- TiNi₆In in P4/mmm: r2SCAN intensity reflection coefficient at 450 nm 61 %, intensity reflection coefficient at 550 nm 64 %, intensity reflection coefficient at 633 nm 70 %, intensity reflection coefficient at 650 nm 71 %
- Mg₈RhSn₂ in Immm: r2SCAN intensity reflection coefficient at 450 nm 66 %, intensity reflection coefficient at 550 nm 67 %, intensity reflection coefficient at 633 nm 64 %, intensity reflection coefficient at 650 nm 64 %
- Zr₅Pd₉P₇ in Amm2: r2SCAN intensity reflection coefficient at 450 nm 44 %, intensity reflection coefficient at 550 nm 47 %, intensity reflection coefficient at 633 nm 49 %, intensity reflection coefficient at 650 nm 50 %
- CaRuGa4 in Pmma: r2SCAN intensity reflection coefficient at 450 nm 53 %, intensity reflection coefficient at 550 nm 50 %, intensity reflection coefficient at 633 nm 49 %, intensity reflection coefficient at 650 nm 50 %